Computed values

[MACE-MPA-0 (machine-learned potential)] fluorite-type silica (space group Fm-3m, cubic): ΔE vs. anatase = 893.3 meV per atom
[PBEsol0] anatase titanium dioxide (space group I41/amd, tetragonal), started as C2/c (remark: doubtful: it includes the strain energy of another functional's geometry): ΔE vs. anatase = 0.010 meV per atom